Formula	Symmetry	Method	Remark	ΔE<sub>f</sub> [eV per atom]
Ti<sub>2</sub>Ba<sub>3</sub>O<sub>7</sub>	No. 139	SevenNet-0+D3(BJ) (machine-learned potential)	-	-3.16
Cu<sub>2</sub>Ru	No. 71	MS1	-	0.33
Y2AuAg	Fm-3m	r2SCAN	-	-0.65
PtSrBa	No. 107	PBEsol	-	-0.52
K<sub>2</sub>PBr<sub>5</sub>	No. 107	HSE06	doubtful: it includes the strain energy of another functional's geometry	-1.13
MgRbSbBr<sub>6</sub>	No. 149	r2SCAN+D3(BJ)-ATM	-	-1.49
SnZrHf<sub>2</sub>Se<sub>8</sub>	No. 156	MACE-MPA-0 (machine-learned potential)	doubtful: it includes the strain energy of another functional's geometry	-1.09
LaPdSi	I41md	HSE06	-	-1.06
TiNaRb<sub>2</sub>OF<sub>5</sub>	No. 107	r2SCAN	-	-3.31
Al3N2As	P3m1	rev-vdW-DF2	-	-0.86
ZnAg<sub>2</sub>Sc<sub>3</sub>	No. 123	LDA	-	-0.35
WNb	No. 221	rMS-RPBEl	-	-0.05
MgCaSi<sub>3</sub>	No. 31	r2SCAN+D3(BJ)	-	-0.12
MoWTaZr	No. 6	rev-vdW-DF2	doubtful: it includes the strain energy of another functional's geometry	0.05
CdIr<sub>7</sub>	No. 225	HSE06	-	0.11
Cd<sub>2</sub>Li<sub>2</sub>PAs	No. 160	LDA	-	-0.47
GaIn<sub>2</sub>As<sub>2</sub>Sb	No. 164	r2SCAN+SOC	-	-0.07
Mg<sub>2</sub>CaCs<sub>2</sub>S<sub>4</sub>	No. 12	r2SCAN	-	-1.78
ZnCdMgSe<sub>2</sub>S	No. 5	PET-OMAD-S (machine-learned potential)	-	-0.85
Al<sub>2</sub>CuAgS<sub>4</sub>	No. 82	LDA	doubtful: it includes the strain energy of another functional's geometry	-0.90
Al<sub>4</sub>Ga<sub>2</sub>Ba	No. 65	HSE06	-	-0.24
ZrTaMo2	Fm-3m	LDA	-	-0.07
Sc<sub>2</sub>Si	No. 194	HSE06	-	-0.58
Ti3Ir2CoAl3	P-62m	TM	-	-0.73